Simulation summary

r2SCAN+rVV10 gives a free-standing ZrO₂ slab (parent phase: tetragonal P42/nmc, orientation: (112), cation layers: 8) (indexed in a 3.6 × 3.6 × 5.2 Å basis, double-sided HCl adsorption, 3 per side per 37 Å² cell) (remark: not checked against measurements; it may have no barrier to the lower form; sensitive to the arrangement of H; only metastable; the k-mesh can miss a band edge) an electron affinity from the bulk CBM, averaged over both surfaces of 4.21 eV.
one-shot HSE06 on r2SCAN+rVV10 orbitals and geometries predicts that a freestanding HfO₂ membrane with (011) faces and 6 cation layers, derived from the monoclinic P21/c polymorph (no adsorbates) (remark: not checked against measurements; the k-mesh can miss a band edge) has an electron affinity from the bulk CBM, averaged over both surfaces of 1.34 eV.